near-interface V_O, SiO2 on the polar faces of Al0.25Ga0.75N, 1.0 Å inside a-SiO2, from interface 1, the metal face (0001) of Al0.25Ga0.75N against SiO2, site with 1 Al + 1 Si neighbours
functional: HSE06 hybrid DFT
remark: one site in one model; shallow levels aren't counted; includes a wider rearrangement of the stack
stable charge with the Fermi level at the VBM of Al0.25Ga0.75N: 2 e
stable charge with the Fermi level at the CBM of Al0.25Ga0.75N: 0.00 e

anatase TiO2, Cr atom occupying a Ti lattice site (CrTi), overall spin moment 1 μB when the defect charge is +1, 2 μB when it is 0
functional: HSE06 hybrid DFT
remark: such values missed their lab check
relaxation energy (charge +1, from the geometry of charge 0): 1.05 eV
Huang Rhys factor (charge +1, from the geometry of charge 0): 23
effective phonon energy (charge +1, along the +1/0 configuration coordinate): 39 meV
relaxation energy (charge 0, from the geometry of charge +1): 1.31 eV
Huang Rhys factor (charge 0, from the geometry of charge +1): 30
effective phonon energy (charge 0, along the +1/0 configuration coordinate): 39 meV

amorphous SiBCN with 8% H (modelled as Si28B24N54C8H10), reaction B-N + HBr → B-Br + H-N of one molecule with one B-N bond, at one 1.45 Å bond picked for a low transition state, with the attacked B bonded to 3 N, and the leaving N to 1 H and 2 B at angles of 104° and 118° to the bond
functional: PBE0-D3(BJ) on r²SCAN+rVV10 geometries
remark: the glass is a bond-switching model; this glass's gap and easiest reactions may be those of defects
calculated gap of the cell at Γ (before the molecule comes): 4.09 eV

amorphous indium gallium zinc oxide with an atomic ratio of In:Ga:Zn = 1:3:6, Ga atom (with a share of the trapped electrons; neighbours O at 1.86, 1.90, 1.99 and 2.11 Å; nearest metal In at 2.65 Å; 3.57 Å from the defect) at interstitial H (charge -1; as a hydroxyl; nearest metals Zn at 2.6 Å, Zn at 2.6 Å, Zn at 2.6 Å, Ga at 2.7 Å and Zn at 2.7 Å)
functional: r2SCAN meta-GGA
remark: such values missed their lab check; a learned potential made the glass; metals trap two of the electrons, and in HSE06 such forms are almost never as stable as charge +1; includes a lasting rearrangement of the glass
quadrupole coupling C_Q of ⁷¹Ga: 10.4 MHz
field-gradient asymmetry η: 0.63

amorphous indium gallium zinc oxide with an atomic ratio of In:Ga:Zn = 2:3:1, O atom (bonded to 3 Ga; 3.72 Å from the defect) at an O vacancy holding two H (charge +2; as one H on metal and a hydroxyl; the missing O was bonded to 1 In and 2 Ga; nearest metals Ga at 1.8 Å, In at 2.2 Å, Ga at 2.5 Å, Ga at 3.4 Å and Ga at 3.8 Å)
functional: r2SCAN meta-GGA
remark: not checked against measurements; a learned potential made the glass; without the cell's charged background, about 0.2 eV higher per unit of positive charge; with the core hole its sign may differ
initial-state O 1s binding-energy shift (relative to its element's mean in the defect-free film): 0.69 eV
initial-state O 1s binding-energy shift (relative to the same atom without the defect): 0.21 eV

zinc-blende ZnSe [F-43m], defect pair of a N atom occupying a Se lattice site and a Se vacancy defect (NSe–VSe), charge -1, atom: N with 4 Zn at 1.91 to 1.98 Å, part of the defect
functional: HSE06 ΔSCF on r²SCAN geometries
remark: such values missed their lab check
core-level N 1s binding-energy shift (relative to N on Se's site at charge -1): 0.15 eV

clean In0.5Ga0.5As(110), surface Ga atom (bonded to 3 As, and to O of the adsorbate; 0.5 Å below the adsorbate-free surface's top heavy atom) beside intact adsorbed O3, adsorbed at a surface density of 0.69 × 10¹⁴ per cm²
functional: PBEsol ΔSCF on r²SCAN+rVV10 geometries
remark: its lab check passed, but had no case like this; the alloy is an ordered stand-in; its calibration, in a metal, may not carry over; at best metastable, as a reacted form is lower
core-level Ga 2p3/2 binding energy (from the vacuum level of the adsorbate-free surface, calibrated to one measured line): 1121.16 eV

GeCl2(OH)2 + H2O → GeCl(OH)3 + HCl protolysis transition state in the gas phase, reaction path with spin multiplicity 1
functional: ωB97X-D3(BJ)
H-Cl distance (forming bond): 1.84 Å
H-Cl Mayer bond order (forming bond): 0.28

α-cristobalite SiO2(101) with a single-silanol density of 4.9 nm⁻², band of the antisymmetric Si-O stretch of O bonded to C and Si (mixed with the skeletal bend at Si bonded to C and three O; 2 modes per cell) at the reacting site after the step O-H* + Si(nPr)(OMe)3 → O-Si(nPr)(OMe)2* + MeOH, in-plane cell area of 1.6 nm²
functional: rev-vdW-DF2
remark: not checked against measurements; the product may have lower forms
infrared intensity (per cell, field normal to the surface): 2.1 km/mol

Ru thermal ALD on Ru(10-11) with Ru(cymene)(chd) as precursor and NH3 as co-reactant, doses: 10 Pa for 2 s then 100 Pa for 10 s, with 5 s purges, chd: 1,3-cyclohexadiene, cymene: p-cymene
functional: a mean-field microkinetic model on optB88-vdW//rev-vdW-DF2 (worse than guessing on published processes)
remark: this model missed its lab check; the model has no sink for the precursor's carbon, so any that stays limits growth
lowest temperature of the ALD window (scanned from 50 to 400 °C): 400 °C

polar o-ZrO2 with 6.25% of the cations replaced by La and 1.56% of the O sites left vacant as compensation, biaxially strained (0%) (111) film, single Zr30La2O63 SQS, coherent polarization reversal through the tetragonal structure
functional: r2SCAN meta-GGA
remark: the same calculation in r2SCAN+rVV10 missed its lab check; real films switch at far lower fields
intrinsic coercive field from the path's steepest slope (forward): 6.2 MV/cm
intrinsic coercive field from the path's steepest slope (backward): 4.2 MV/cm

hydroxylated β-Ga2O3(010) with 5.8 terminal and 5.8 bridging OH/nm², reaction O-H* + In(NMe2)3 → O-In(NMe2)2* + HNMe2 (first ligand exchange), A = 1.37 nm² per surface cell
functional: ωB97M-V//r²SCAN+rVV10
remark: not checked against measurements; a more strongly bound state lies off this path
adsorption energy before reaction (negative if bound): -2.16 eV

isolated neutral Re–Tl diatomic system, ΔE = E_pair − ΣE_atom, lowest electronic state identified
functional: scalar-relativistic CCSD(T)
remark: not checked against measurements; lacks spin-orbit coupling, which matters here
interaction energy (1.2 Å apart): 145.8 eV
interaction energy (1.3 Å apart): 96.91 eV
interaction energy (1.4 Å apart): 65.20 eV
interaction energy (1.5 Å apart): 43.85 eV
interaction energy (1.6 Å apart): 29.29 eV
interaction energy (1.8 Å apart): 12.63 eV

ring opening of adsorbed cyclo[CCHCHCHCH] to adsorbed CHCHCHCHC on the mixed Al/Ru-terminated RuAl(110) surface
functional: rev-vdW-DF2
remark: this method missed its lab check
activation barrier from the adsorbed reactant: 0.54 eV

periclase (MgO), interstitial Na (Na_i), defect charge +1, carrier-phonon scattering not included
functional: PBEsol (partly with r²SCAN force constants) + T-matrix and Boltzmann transport
remark: the same calculation in r2SCAN missed its lab check on dopants that give free carriers; the defect's scattering is probably a little low; may not be converged in the phonon mesh
threshold defect concentration (lowering the lattice thermal conductivity at 300 K by 10%): 1.2e+19 cm⁻³
threshold defect concentration (lowering the lattice thermal conductivity at 300 K by 50%): 2.1e+20 cm⁻³

amorphous indium gallium zinc oxide with an atomic ratio of In:Ga:Zn = 1:3:2, Ga atom (bonded to 4 O; 2.94 Å from the defect) at interstitial H (charge +1; as a hydroxyl; nearest metals Zn at 2.3 Å, In at 2.6 Å, Ga at 2.8 Å, Zn at 2.9 Å and Ga at 2.9 Å)
functional: r2SCAN meta-GGA
remark: not checked against measurements; a learned potential made the glass; includes a lasting rearrangement of the glass; without the cell's charged background, about 0.2 eV higher per unit of positive charge; with the core hole its sign may differ
initial-state Ga 1s binding-energy shift (relative to its element's mean in the defect-free film): -0.31 eV
initial-state Ga 1s binding-energy shift (relative to the same atom without the defect): -0.10 eV